BaSiP₂O₈ [C2/m]
functional: DFT-r2SCAN
minimum optical phonon frequency ω_min at the Γ point (imaginary modes negative): 88.59 cm⁻¹
average high-frequency dielectric constant: 2.724
n∞ (orientational average): 1.651

Si7C [P-4m2], at 5 GPa
functional: DFT-PBEsol
mean atomic volume: 16.5 Å3/atom

TlMgAlI2Br4 [C2]
functional: DFT-PBEsol
compression modulus: 19 GPa

Ga₂In₃AsSb₄ [R3m]
functional: PET-MAD-S 1.6 (machine-learned potential)
elastic constant C44: 21.43 GPa
VRH Poisson's ratio: 0.278
empirical Vickers hardness estimate: 3.668 GPa
polycrystalline longitudinal elastic wave velocity vl: 3.766 km/s
transverse sound velocity vt of the polycrystalline aggregate: 2.090 km/s
Debye temperature ΘD from the average sound velocity: 220.1 K

lanthanum zirconium germanide LaZrGe [P4/nmm]
functional: optB86b-vdW
N(E) within ~0.2 eV of EF: 1.414 states/eV per atom

ordered Si₀.₂₅Ge₀.₇₅ [R3m], -1.5% biaxial strain in the (0001) plane
functional: DFT-r2SCAN
ΔE vs. the undeformed cell: 6.236 meV atom⁻¹
average in-plane stress (tensile positive): -3.105 GPa

intermetallic VCo₃Zn₂ [P4/mmm]
functional: DFT-PBEsol
N(E) within ~0.2 eV of EF: 0.639 states/eV per atom

intermetallic HfNbZn₂ [Fm3̄m]
functional: DFT (LDA)
minimum optical phonon frequency ω_min at the Γ point (imaginary modes negative): 149.1 cm⁻¹

ordered AlP₀.₅Sb₀.₅ [P3m1], +3% biaxial strain in the (0001) plane, other dimensions held
functional: DFT-r2SCAN
mean distance to the closest neighbouring atom: 2.494 angstrom
shortest Sb–neighbor distance in the first coordination shell: 2.641 angstrom
d_max from Sb to its first coordination shell: 2.697 angstrom

intermetallic BaPdZnGa [R3m]
functional: DFT-PBEsol
formation energy per atom: -0.50 eV/atom

intermetallic SrLa₂Au [P4mm]
functional: DFT-HSE06
theoretical bandgap: 0.00 eV

CdZnSeTe [P3m1], -1.5% biaxial strain in the (0001) plane
functional: PET-MAD-S 1.6 (machine-learned potential)
minimum optical phonon frequency ω_min at the Γ point (imaginary modes negative): 26.73 cm⁻¹

intermetallic PtPd₂ [P3̄m1]
functional: HSE12s
N(E) within ~0.2 eV of EF: 1.260 states/eV per atom
Fermi velocity averaged over the Fermi surface: 3.937 10⁵ m/s

yttrium zirconium oxide Y₃ZrO [Pm3̄m]
functional: PET-OMAD-S (machine-learned potential)
remark: without LO-TO splitting
highest Γ-point phonon frequency: 357 cm⁻¹

Ca₄N₂ClI [R3̄m]
functional: GAM
remark: without LO-TO splitting
highest Γ-point phonon frequency: 454 cm⁻¹

calcium magnesium selenide CaMgSe₂ [R3m]
functional: DFT-PBEsol
compression modulus: 57 GPa

MgZnO2 [Cmmm]
functional: DFT (LDA)
mean atomic volume: 12.0 Å3/atom

intermetallic MoPd₂Zn [I4/mmm]
functional: DFT-PBEsol
compression modulus: 211 GPa

cadmium hafnium oxide CdHfO₃ [R3̄], +2.4% biaxial strain in the (10-10) plane
functional: r²SCAN50
theoretical direct band gap: 7.839 eV

BaRu2P2 [I4/mmm]
functional: DFT-r2SCAN
mean atomic volume: 19.9 Å3/atom

intermetallic HfRh₄Zn₂Al [P4/mmm]
functional: TM
N(E) within ~0.2 eV of EF: 0.211 states/eV per atom

intermetallic Au₂CuAgIn₈ [I4/mmm]
functional: BLYP
mean atomic volume: 26.9 Å3/atom

fergusonite NbLuO₄ [C2/c]
functional: DD-RSH-CAM
theoretical bandgap: 6.44 eV

CaRbSbI₆ [P312], -0.75% biaxial strain in the (0001) plane
functional: DFT-HSE06
theoretical direct band gap: 3.300 eV
ΔE vs. the undeformed cell: 0.328 meV atom⁻¹
average in-plane stress (tensile positive): -0.140 GPa